First-principles data

r²SCAN+rVV10 run on AlN(0001) slab with a mixed top termination of 75% Al–OH and 25% Al–H2O, surface O atom (bonded to 2 H and Al; donating 2 H bonds to O; level with the adsorbate-free surface's top heavy atom; O-Al 1.79 Å) beside reacted acetic acid (split into C2H3O2 (on Al) and H (on O)), surface concentration Γ = 1.00 nm⁻² (remark: the slab has an unscreened polarization field; the surface is metastable, as it has a lower form; other products may be lower) finished: shortest O–H bond length = 1.00 Å, O-H bond length (max) = 1.14 Å, H-to-acceptor separation in the shortest hydrogen bond donated to oxygen = 1.27 Å
r²SCAN+rVV10 run on hydroxylated wurtzite ZnO(0001), with 5.6 bridging OH per nm², surface O atom (bonded to 2 H and Zn; donating an H bond to O; 0.6 Å above the adsorbate-free surface's top heavy atom) beside reacted trisilylamine (split into H8NSi3 (on O and Zn) and H (on Zn)), coverage 0.92 per nm² (remark: the slab has an unscreened polarization field; other products may be lower) finished: shortest O–H bond length = 0.96 Å, O-H bond length (max) = 1.02 Å, r(O-Zn) = 2.06 Å, H···O distance as donor D in D–H···O = 1.56 Å
r²SCAN+rVV10 run on hydroxylated α-Al2O3(0001) surface with 5.1 terminal and 5.1 bridging OH groups per nm², surface O atom (bonded to 2 H; accepting an H bond from O, donating an H bond to F, donating an H bond to O; 0.2 Å above the adsorbate-free surface's top heavy atom) beside reacted HF (split into F (on Al) and H2O (with OH from the slab, with no bond to the surface)), surface concentration Γ = 0.73 nm⁻² (remark: other products may be lower) finished: shortest O–H bond length = 0.97 Å, O-H bond length (max) = 0.98 Å, length of the hydrogen bond accepted from oxygen, measured between H and the acceptor = 1.63 Å, H···O distance as donor D in D–H···O = 1.86 Å, H···F distance as donor D in D–H···F = 1.86 Å